With MS-PBEl, we obtain for IrTiAs (space group P-62m) a volume of 15.1 Å^3/atom.